At the r²SCAN level, the Si 2p core level of Nb5Si3 (space group P63/mcm) (reference: silicon, in space group 227) shows a binding energy from the Fermi level of 98.49 eV, a binding energy shift of -0.30 eV, an initial state part of the shift of -0.09 eV and a screening part of the shift of -0.21 eV.

According to r²SCAN, the Sc 2p XPS peak of monoclinic Sc6Cu2O (space group P21/c, #14) (reference: scandium, in space group 194) has a binding energy from the Fermi level of 398.68 eV, a binding energy shift of 0.38 eV, an initial state part of the shift of 0.22 eV and a screening part of the shift of 0.17 eV.

At the r²SCAN level, the Ga 2p core level of La2GaAs (space group Cmcm) (reference: gallium, in space group 64) shows a binding energy from the Fermi level of 1115.32 eV, a binding energy shift of -1.08 eV, an initial state part of the shift of -0.99 eV and a screening part of the shift of -0.09 eV.

According to HSE06, the Al 2p3/2 core level of ScTa2Al4 (space group I4/mmm) has a binding energy from the Fermi level of 72.09 eV.

According to r²SCAN, the S 2p XPS peak of tetragonal V5S4 (space group I4/m, #87) (reference: 2H-TaS2, in space group 194) has a binding energy from the Fermi level of 162.75 eV, a binding energy shift of 1.94 eV, an initial state part of the shift of 1.76 eV and a screening part of the shift of 0.18 eV.

At the HSE06 level, the Ge 3d5/2 XPS peak of CrB-type SrGe shows a binding energy from the Fermi level of 28.50 eV.

According to r²SCAN, the Mo 3d core level of W3Mo (space group P4/mmm) (reference: molybdenum, in space group 229) has a binding energy from the Fermi level of 227.87 eV, a binding energy shift of -0.03 eV, an initial state part of the shift of -0.06 eV and a screening part of the shift of 0.03 eV.

According to HSE06, the Zr 3d5/2 XPS peak of C49 ZrSi2 has a binding energy from the Fermi level of 178.25 eV.

According to HSE06, the Nb 3d5/2 XPS peak of hexagonal NbReSi (space group P-62m, #189) has a binding energy from the Fermi level of 202.52 eV.

At the r²SCAN level, the Ga 2p core level of Mn2TiGa (space group P4/mmm) (reference: gallium, in space group 64) shows a binding energy from the Fermi level of 1115.90 eV, a binding energy shift of -0.50 eV, an initial state part of the shift of -0.52 eV and a screening part of the shift of 0.02 eV.

According to r²SCAN, the Ti 2p XPS peak of tetragonal Ti2In5 (space group P4/mbm, #127) (reference: titanium, in space group 194) has a binding energy from the Fermi level of 453.69 eV, a binding energy shift of -0.11 eV, an initial state part of the shift of 0.38 eV and a screening part of the shift of -0.49 eV.

According to r²SCAN, the Zr 3d XPS peak of orthorhombic ZrBi (space group Cmcm, #63) (reference: zirconium, in space group 194) has a binding energy from the Fermi level of 179.18 eV, a binding energy shift of 0.38 eV, an initial state part of the shift of 0.50 eV and a screening part of the shift of -0.11 eV.

According to r²SCAN, the Sr 3d XPS peak of tetragonal Sr5Si3 (space group I4/mcm, #140) (reference: strontium, in space group 225) has a binding energy from the Fermi level of 133.18 eV, a binding energy shift of -1.02 eV, an initial state part of the shift of -1.15 eV and a screening part of the shift of 0.13 eV.

At the r²SCAN level, the Mo 3d XPS peak of tetragonal V5Mo4Al (space group P4/mmm, #123) (reference: molybdenum, in space group 229) shows a binding energy from the Fermi level of 227.00 eV, a binding energy shift of -0.90 eV, an initial state part of the shift of -0.90 eV and a screening part of the shift of 0.00 eV.

At the r²SCAN level, the Zn 2p core level of Ho2Zn17 (space group R-3m) (reference: zinc, in space group 194) shows a binding energy from the Fermi level of 1021.80 eV, a binding energy shift of 0.00 eV, an initial state part of the shift of 0.04 eV and a screening part of the shift of -0.04 eV.

At the r²SCAN level, the Ir 4f XPS peak of orthorhombic Y3Ir2Ge3 (space group Cmcm, #63) (reference: iridium, in space group 225) shows a binding energy from the Fermi level of 59.79 eV, a binding energy shift of -1.01 eV, an initial state part of the shift of -1.26 eV and a screening part of the shift of 0.25 eV.